Q: What does rev-vdW-DF2 on r²SCAN+rVV10 geometries give for one CH4 molecule in amorphous silicon oxycarbide with 9% C and no H (modelled as Si42C10O64) (at one cell's bottleneck, in a ring of 8 Si, 2 C and 6 O atoms, centred 1.42 Å from the nearest atom of the undisturbed glass, closest contact H to O 2.03 Å) (remark: not checked against measurements; the glass is a bond-switching model)?
A: The Ea for permeation (highest transition state on the easiest route through the glass vs. the free gas) is 4.50 eV and the bottleneck energy of the easiest diffusion path through the glass, relative to the most stable site is 4.87 eV.

Task: estimate the r²SCAN+rVV10 result for one H2O molecule in amorphous SiBCN network in which 8% of the atoms are hydrogen (simulation cell Si28B24N54C8H10) (at the bottleneck of one simulation cell, centered 2.17 Å from the nearest atom of the unperturbed glass, shortest guest–host contact O···H 2.06 Å) (remark: not checked against measurements; the glass is a bond-switching model; for the intact gas, which may also react with the glass; what the saddle joins is unconfirmed; the barrier is only a lower bound for its path).
Answer: Ea for permeation (highest transition state on the easiest route through the glass vs. the free gas) 0.29 eV, bottleneck energy of the easiest diffusion path through the glass, relative to the most stable site 1.39 eV and zero-point vibrational energy correction to the permeation barrier height 0.10 eV

Task: estimate the r²SCAN+rVV10 result for one Ar atom in amorphous ZrO2 (at one cell's bottleneck, in a ring of 5 Zr and 5 O atoms, centred 1.39 Å from the nearest atom of the undisturbed glass, closest contact Ar to O 2.55 Å) (remark: not checked against measurements; a learned potential made the glass; bonds of the glass change; a lower path may be missing).
Answer: Ea for permeation (highest transition state on the easiest route through the glass vs. the free gas) 5.48 eV, bottleneck energy of the easiest diffusion path through the glass, relative to the most stable site 3.64 eV and zero-point vibrational energy correction to the permeation barrier height 0.03 eV

Task: estimate the rev-vdW-DF2 on r²SCAN+rVV10 geometries result for one CH4 molecule in amorphous SiO2 (densified) (passing through a ring of 8 Si and 8 O at one periodic cell's bottleneck, centred 1.65 Å from the nearest atom of the undisturbed structure, closest contact 1.94 Å between H of the gas and O of the glass) (remark: not checked against measurements; the glass is a bond-switching model).
Answer: Ea for permeation (highest transition state on the easiest route through the glass vs. the free gas) 2.75 eV and bottleneck energy of the easiest diffusion path through the glass, relative to the most stable site 2.78 eV

Q: What does r²SCAN on r²SCAN+rVV10 geometries give for one Ne atom in amorphous Si4O5N2 (at one cell's bottleneck, in a ring of 7 Si, 2 N and 5 O atoms, centred 2.11 Å from the nearest atom of the undisturbed glass, closest contact Ne to N 2.31 Å) (remark: not checked against measurements; a learned potential made the glass; the barrier is only a lower bound for its path; the top is approximate, as no saddle converged)?
A: The Ea for permeation (highest transition state on the easiest route through the glass vs. the free gas) is 1.07 eV and the bottleneck energy of the easiest diffusion path through the glass, relative to the most stable site is 1.11 eV.

Task: estimate the r²SCAN+rVV10 result for one Kr atom in organosilicate glass (SiCOH) with two methyl groups to three Si (modelled as Si27C18O45H54) (remark: not checked against measurements; the glass is a bond-switching model; in some cells one of the path's saddles is unconfirmed, so the barrier may be too low).
Answer: gas permeation barrier, taken as the maximum insertion energy along the easiest path through the glass with respect to the free gas (median of 5 supercells) 0.25 eV, E_top − E_gas for permeation, ZPE included (highest point of the easiest path through the glass above the free-gas level, 5-cell median) 0.26 eV, median diffusion activation energy ED (5 cells, maximum along the most favourable pathway through the glass, measured from the most stable site) 0.50 eV and E_diff incl. ZPE (top of easiest path through the glass vs. lowest site, median of 5 cells) 0.50 eV

Task: estimate the r²SCAN on r²SCAN+rVV10 geometries result for one HCl molecule in amorphous SiC:H dielectric whose H atomic fraction is 42% (represented by Si40C44H60) (at the bottleneck of one simulation cell, centered 1.48 Å from the nearest atom of the unperturbed glass, shortest guest–host contact H···H 0.96 Å) (remark: not checked against measurements; the glass is a bond-switching model; for the intact gas, which may also react with the glass; the gas reacts beyond the saddle).
Answer: Ea for permeation (highest transition state on the easiest route through the glass vs. the free gas) 2.71 eV and bottleneck energy of the easiest diffusion path through the glass, relative to the most stable site 2.16 eV

Task: estimate the PBE0-D3(BJ) on r²SCAN+rVV10 geometries result for one Ne atom in amorphous SiOCN network in which 11% of the atoms are hydrogen (simulation cell Si40O40N18C10H14) (at the bottleneck of one simulation cell, in a ring of 8 Si, 1 C, 2 N and 5 O atoms, centered 2.13 Å from the nearest atom of the unperturbed glass, shortest contact Ne–H 2.23 Å) (remark: not checked against measurements; the glass is a bond-switching model).
Answer: Ea for permeation (highest transition state on the easiest route through the glass vs. the free gas) 0.10 eV and bottleneck energy of the easiest diffusion path through the glass, relative to the most stable site 0.19 eV

Q: What does PBE0-D3(BJ) on r²SCAN+rVV10 geometries give for one H2 molecule in amorphous Al3O3N network (in the ring of 4 Al, 1 N and 3 O forming one cell's limiting constriction, whose centre lies 0.94 Å from the nearest atom of the undistorted network, shortest contact 1.60 Å for H···O) (remark: not checked against measurements; a learned potential made the glass; bonds of the glass change; for the intact gas, which may also react with the glass)?
A: The Ea for permeation (highest transition state on the easiest route through the glass vs. the free gas) is 2.25 eV and the bottleneck energy of the easiest diffusion path through the glass, relative to the most stable site is 1.99 eV.

Task: estimate the r²SCAN+rVV10 result for one CH4 molecule in organosilicate glass (SiCOH) with one methyl group to each Si (modelled as Si22C22O33H66) (remark: not checked against measurements; the glass is a bond-switching model; in some cells what the saddle joins is unconfirmed, or the top is approximate, as no saddle converged, or the gas only turns or shifts at the saddle, or a lower path may be missing, or one of the path's saddles is unconfirmed, so the barrier may be too low).
Answer: gas permeation barrier, taken as the maximum insertion energy along the easiest path through the glass with respect to the free gas (median of 5 supercells) 0.28 eV, E_top − E_gas for permeation, ZPE included (highest point of the easiest path through the glass above the free-gas level, 5-cell median) 0.34 eV, median diffusion activation energy ED (5 cells, maximum along the most favourable pathway through the glass, measured from the most stable site) 0.56 eV and E_diff incl. ZPE (top of easiest path through the glass vs. lowest site, median of 5 cells) 0.57 eV

Task: estimate the rev-vdW-DF2 on r²SCAN+rVV10 geometries result for one Xe atom in phosphosilicate glass (PSG) with P:Si = 1:8 (Si32P4O74 model) (in the ring of 9 Si, 1 P and 10 O forming one cell's limiting constriction, whose centre lies 2.3 Å from the nearest atom of the undistorted network, shortest contact 2.79 Å for Xe···O) (remark: not checked against measurements; the glass is a bond-switching model).
Answer: Ea for permeation (highest transition state on the easiest route through the glass vs. the free gas) 2.35 eV and bottleneck energy of the easiest diffusion path through the glass, relative to the most stable site 2.60 eV

Task: estimate the PBE0-D3(BJ) on r²SCAN+rVV10 geometries result for one Ar atom in amorphous SiO_x network with stoichiometry x = 1.75 (represented by Si40O70) (passing through a ring of 7 Si and 7 O at one periodic cell's bottleneck, centred 1.96 Å from the nearest atom of the undisturbed structure, closest contact 2.60 Å between Ar of the gas and O of the glass) (remark: not checked against measurements; the glass is a bond-switching model).
Answer: Ea for permeation (highest transition state on the easiest route through the glass vs. the free gas) 1.28 eV and bottleneck energy of the easiest diffusion path through the glass, relative to the most stable site 1.54 eV

Task: estimate the rev-vdW-DF2 on r²SCAN+rVV10 geometries result for one H2O molecule in amorphous Al2SiO5 network (at the bottleneck of one simulation cell, centered 1.8 Å from the nearest atom of the unperturbed glass, shortest guest–host contact H···O 1.56 Å) (remark: not checked against measurements; a learned potential made the glass; bonds of the glass change; for the intact gas, which may also react with the glass).
Answer: Ea for permeation (highest transition state on the easiest route through the glass vs. the free gas) 0.95 eV and bottleneck energy of the easiest diffusion path through the glass, relative to the most stable site 2.56 eV

Q: What does r²SCAN+rVV10 give for one Kr atom in amorphous Si3N4 network (one cell's bottleneck, 5 Si/5 N ring, center 1.04 Å from nearest undisplaced glass atom, min. contact Kr–Si 2.20 Å) (remark: not checked against measurements; a learned potential made the glass; bonds of the glass change)?
A: The Ea for permeation (highest transition state on the easiest route through the glass vs. the free gas) is 9.01 eV, the bottleneck energy of the easiest diffusion path through the glass, relative to the most stable site is 6.84 eV and the zero-point vibrational energy correction to the permeation barrier height is 0.04 eV.

Task: estimate the PBE0-D3(BJ) on r²SCAN+rVV10 geometries result for one triplet O2 molecule in BPSG (Si28B6P4O75 model, Si:B:P = 14:3:2) (at one cell's bottleneck, in a ring of 4 Si, 1 B, 2 P and 7 O atoms, centred 1.82 Å from the nearest atom of the undisturbed glass, closest contact O to O 2.43 Å) (remark: not checked against measurements; the glass is a bond-switching model; the search can miss sites where the gas takes an electron or reacts).
Answer: Ea for permeation (highest transition state on the easiest route through the glass vs. the free gas) 1.31 eV and bottleneck energy of the easiest diffusion path through the glass, relative to the most stable site 1.52 eV

Q: What does r²SCAN on r²SCAN+rVV10 geometries give for one Ar atom in amorphous Ta2O5 (at one cell's bottleneck, in a ring of 5 Ta and 5 O atoms, centred 1.35 Å from the nearest atom of the undisturbed glass, closest contact Ar to O 2.48 Å) (remark: not checked against measurements; a learned potential made the glass; bonds of the glass change)?
A: The Ea for permeation (highest transition state on the easiest route through the glass vs. the free gas) is 3.88 eV and the bottleneck energy of the easiest diffusion path through the glass, relative to the most stable site is 3.94 eV.